Computed values

Calculations on an O atom (bonded to 1 In and 3 Zn; 2.66 Å from the defect) at an O vacancy holding one H (charge +1; as H on metal; the missing O was bonded to 1 In and 3 Zn; nearest metals Zn at 1.9 Å, Zn at 2.0 Å, In at 2.0 Å, Zn at 2.8 Å and Zn at 3.3 Å) in amorphous InGaZnO4 (a-InGaZnO4) with HSE06 on r2SCAN geometries (remark: such values missed their lab check; a learned potential made the glass; includes a lasting rearrangement of the glass) yield a quadrupole coupling C_Q of ¹⁷O of 3.86 MHz.